Relaxed structures from a DFT study of HfCp(NMe2)3 adsorbed on amorphous Si2N2O with 1.7 NH2, 3.4 OH and 3.4 NH per nm²

They can include metastable forms and reference structures, such as a clean host or a free molecule. Learned potentials proposed many of the starting structures, and made any amorphous part.

A slab (C11H47HfN41O18Si35), relaxed in r2SCAN+rVV10 with the first 43 atoms held:
153
Lattice="10.922 0 0 0.0679 10.7905 0 0 0 36" pbc="T T F"
H 0.708 9.594 5
H 10.115 7.177 5.79
N 0.896 10.101 5.853
H 7.609 5.787 5.981
H 4.85 7.588 6.139
H 3.106 3.447 6.18
H 0.412 4.178 6.151
H 6.426 8.573 6.28
H 3.903 5.499 6.486
H 7.761 3.693 6.649
O 9.733 1.228 6.785
H 4.053 0.94 6.923
N 7.094 8.241 6.956
Si 10.594 10.637 6.956
N 2.712 3.195 7.079
Si 4.576 6.609 7.206
Si 7.427 6.565 7.23
Si 10.137 7.73 7.165
N 9.49 9.339 7.226
N 7.232 0.273 7.261
Si 1.631 9.395 7.302
H 3.095 9.39 7.338
N 7.762 3.068 7.436
Si 1.142 3.917 7.402
H 6.286 0.528 7.525
Si 8.35 1.5 7.583
N 0.922 7.84 7.628
Si 3.59 1.934 7.909
Si 7.85 9.495 7.861
N 6.018 6.035 8.082
N 8.939 6.819 8.06
N 0.775 10.541 8.269
N 3.588 7.161 8.469
O 0.424 2.97 8.571
N 1.164 5.246 8.554
Si 1.85 6.815 8.665
O 4.874 2.335 8.835
O 2.588 1.441 9.069
Si 8.107 3.356 9.133
N 8.503 1.684 9.304
N 9.365 4.446 9.44
Si 9.002 6.091 9.548
Si 0.161 4.258 9.594
Si 1.459 0.44 9.608
N 7.647 9.658 9.613
Si 6.162 5.466 9.728
N 6.686 3.828 9.954
Si 3.834 7.176 10.187
Si 7.76 0.538 10.254
Si 5.565 2.566 10.293
O 10.337 6.607 10.29
N 2.103 7.258 10.347
O 2.451 10.036 10.271
N 7.522 6.312 10.384
O 4.795 5.89 10.498
N 0.431 1.04 10.885
N 6.265 1.11 10.974
O 4.394 8.374 11.138
Si 1.807 8.782 11.068
N 0.136 9.109 11.075
O 4.595 3.361 11.303
N 0.422 4.018 11.32
Si 7.956 9.215 11.327
N 8.795 10.732 11.532
Si 10.425 7.64 11.551
Si 10.461 10.614 11.676
Si 0.833 2.416 11.865
Si 8.001 6.418 12.024
N 8.826 7.918 11.972
N 2.449 2.228 12.33
N 6.639 9.344 12.438
Si 5.929 0.193 12.471
Si 3.677 3.372 12.607
Si 10.745 5.071 12.703
N 8.983 5.157 12.743
N 0.367 6.738 12.699
N 2.312 8.678 12.719
Si 3.989 8.978 12.655
N 4.313 10.686 12.765
O 3.169 4.818 13.11
O 10.897 2.151 13.259
N 6.871 6.454 13.282
O 10.701 10.472 13.307
Si 3.241 1.127 13.42
O 6.602 1.035 13.709
Si 6.448 8.096 13.712
Si 1.375 7.668 13.775
N 4.354 2.423 13.894
O 6.717 3.765 13.863
N 4.774 8.207 13.947
Si 7.708 5.049 13.965
Si 0.317 0.878 14.224
N 0.595 4.575 14.154
Si 6.007 2.389 14.398
H 4.252 7.45 14.384
N 1.998 0.654 14.5
H 0.322 3.685 14.54
Si 2.236 5.008 14.469
H 10.791 9.112 14.469
N 2.345 6.675 14.785
O 0.483 8.483 14.875
O 7.335 8.493 15.033
H 2.252 10.675 15.135
H 3.343 3.364 15.43
H 7.815 7.75 15.418
N 8.292 5.239 15.55
H 9.54 0.921 15.667
O 10.501 0.978 15.66
O 2.797 4.119 15.708
H 9.269 5.486 15.653
H 2.307 6.952 15.762
H 4.373 9.779 15.825
N 6.335 2.309 16.066
H 8.029 4.552 16.242
H 4.656 6.088 16.415
H 6.169 1.422 16.529
H 5.968 3.049 16.651
H 5.666 7.508 16.748
C 4.561 10.284 16.765
H 2.689 0.769 17.123
H 1.503 9.2 17.107
C 5.074 6.722 17.213
H 6.569 9.474 17.283
C 3.656 0.41 17.443
C 5.733 10.102 17.549
H 2.718 5.632 17.732
H 5.758 6.082 17.795
N 4.029 7.277 18.05
H 0.187 8.485 18.02
C 0.925 9.301 18.031
H 0.372 10.251 17.968
C 4.308 0.792 18.642
C 3.169 6.209 18.55
C 5.55 0.119 18.703
Hf 3.79 9.124 18.907
H 3.741 5.489 19.157
H 2.371 6.615 19.175
N 1.78 9.228 19.199
H 3.915 1.481 19.376
H 6.274 0.191 19.502
C 1.017 9.302 20.423
H 0.278 8.488 20.482
H 0.457 10.247 20.501
H 5.071 6.816 20.567
N 4.453 8.805 20.804
C 5.082 7.608 21.317
H 1.675 9.221 21.289
H 3.992 10.771 21.401
H 6.131 7.791 21.6
C 4.484 9.871 21.782
H 5.513 10.143 22.066
H 4.567 7.236 22.215
H 3.958 9.582 22.704

A slab (C11H47HfN41O18Si35), relaxed in r2SCAN+rVV10 with the first 43 atoms held:
153
Lattice="10.922 0 0 0.0679 10.7905 0 0 0 36" pbc="T T F"
H 0.708 9.594 5
H 10.115 7.177 5.79
N 0.896 10.101 5.853
H 7.609 5.787 5.981
H 4.85 7.588 6.139
H 3.106 3.447 6.18
H 0.412 4.178 6.151
H 6.426 8.573 6.28
H 3.903 5.499 6.486
H 7.761 3.693 6.649
O 9.733 1.228 6.785
H 4.053 0.94 6.923
N 7.094 8.241 6.956
Si 10.594 10.637 6.956
N 2.712 3.195 7.079
Si 4.576 6.609 7.206
Si 7.427 6.565 7.23
Si 10.137 7.73 7.165
N 9.49 9.339 7.226
N 7.232 0.273 7.261
Si 1.631 9.395 7.302
H 3.095 9.39 7.338
N 7.762 3.068 7.436
Si 1.142 3.917 7.402
H 6.286 0.528 7.525
Si 8.35 1.5 7.583
N 0.922 7.84 7.628
Si 3.59 1.934 7.909
Si 7.85 9.495 7.861
N 6.018 6.035 8.082
N 8.939 6.819 8.06
N 0.775 10.541 8.269
N 3.588 7.161 8.469
O 0.424 2.97 8.571
N 1.164 5.246 8.554
Si 1.85 6.815 8.665
O 4.874 2.335 8.835
O 2.588 1.441 9.069
Si 8.107 3.356 9.133
N 8.503 1.684 9.304
N 9.365 4.446 9.44
Si 9.002 6.091 9.548
Si 0.161 4.258 9.594
Si 1.457 0.441 9.607
N 7.651 9.655 9.613
Si 6.162 5.467 9.73
N 6.687 3.828 9.953
Si 3.834 7.179 10.187
Si 7.765 0.535 10.252
Si 5.572 2.561 10.287
O 10.337 6.603 10.295
N 2.103 7.257 10.347
O 2.45 10.037 10.266
N 7.524 6.308 10.392
O 4.796 5.892 10.499
N 0.428 1.04 10.884
N 6.267 1.105 10.964
O 4.39 8.382 11.133
Si 1.804 8.784 11.063
N 0.132 9.108 11.066
O 4.602 3.351 11.3
N 0.419 4.018 11.323
Si 7.957 9.213 11.329
N 8.797 10.731 11.533
Si 10.423 7.642 11.552
Si 10.462 10.611 11.676
Si 0.83 2.414 11.865
Si 7.999 6.416 12.037
N 8.824 7.916 11.974
N 2.448 2.221 12.324
N 6.641 9.347 12.438
Si 5.933 0.194 12.462
Si 3.68 3.36 12.595
Si 3.985 8.989 12.65
Si 10.743 5.078 12.707
N 0.364 6.748 12.707
N 2.305 8.698 12.713
N 8.982 5.158 12.766
N 4.318 10.694 12.761
O 3.185 4.81 13.09
O 10.903 2.142 13.265
N 6.871 6.459 13.297
O 10.712 10.461 13.306
Si 3.241 1.125 13.421
O 6.614 1.05 13.687
Si 6.442 8.106 13.718
Si 1.378 7.686 13.775
N 4.346 2.429 13.9
O 6.713 3.763 13.887
N 4.765 8.207 13.935
Si 7.703 5.054 13.992
N 0.616 4.569 14.144
Si 0.328 0.864 14.224
H 4.237 7.433 14.333
Si 5.997 2.383 14.395
Si 2.251 5.023 14.437
N 2.008 0.661 14.511
H 0.352 3.664 14.499
H 10.77 9.076 14.546
N 2.367 6.679 14.738
O 0.508 8.475 14.915
O 7.326 8.536 15.027
H 2.281 10.744 15.209
H 3.381 3.405 15.443
H 7.679 7.795 15.532
N 8.25 5.22 15.587
H 9.562 0.904 15.681
O 10.521 0.973 15.667
O 2.828 4.163 15.709
H 2.433 6.912 15.723
H 9.202 5.509 15.765
H 5.192 6.294 15.961
N 6.257 2.223 16.073
H 7.948 4.545 16.276
H 6.369 1.277 16.411
H 0.445 6.155 16.612
H 3.788 8.276 16.621
H 5.648 2.727 16.71
H 0.296 3.465 16.827
H 3.692 1.173 16.98
H 2.163 2.06 16.973
C 5.095 6.055 17.032
H 5.312 4.987 17.143
C 0.488 5.578 17.525
C 2.987 1.743 17.611
C 0.408 4.17 17.637
N 3.776 6.368 17.551
H 5.888 6.607 17.56
C 3.564 7.801 17.59
H 2.531 8.035 17.856
H 2.584 1.03 18.35
N 3.639 2.869 18.256
H 4.217 8.295 18.327
Hf 2.786 4.78 18.415
H 5.374 1.704 18.611
C 0.632 6.109 18.828
C 0.507 3.832 19.007
C 4.67 2.36 19.146
H 0.722 7.155 19.084
H 0.485 2.832 19.413
H 5.236 3.175 19.594
C 0.644 5.033 19.742
H 4.825 6.795 19.806
H 4.248 1.747 19.959
N 3.665 5.102 20.231
C 4.523 6.186 20.655
H 0.748 5.115 20.812
H 2.698 3.425 21.064
H 5.434 5.803 21.142
C 3.324 4.269 21.365
H 4.027 6.841 21.389
H 4.224 3.853 21.841
H 2.781 4.833 22.142
